Computed values

Calculations on the band of the antisymmetric Si-H stretch of SiH3 bonded to Si (4 modes per cell) at the reacting site after the step Si2H6(g) → SiH3* + SiH3* (at an adatom and the nearest rest atom (bare Si and bare Si)) on clean Si(111)-2×2 with adatoms (slab model with a cell area of 1.5 nm²) with r2SCAN+rVV10 (remark: the product may have lower forms) yield an ω_harm (lowest mode of the band) of 2202 cm⁻¹ and an ω_harm (highest mode of the band) of 2216 cm⁻¹.
Calculations on the band of the torsion of CH3 bonded to C (mixed with the skeletal bend at N bonded to two C and Hf; 2 modes per cell) at the reacting site after the step O-H* + Hf(NEtMe)4 → O-Hf(NEtMe)3* + HNEtMe on Ge(100)-(2×1) surface made up of H–Ge–Ge–OH dimers with all OH groups on one side of the row (slab model with a cell area of 1.3 nm²) with r2SCAN+rVV10 (remark: the product may have lower forms) yield an ω_harm (lowest mode of the band) of 307 cm⁻¹ and an ω_harm (highest mode of the band) of 334 cm⁻¹.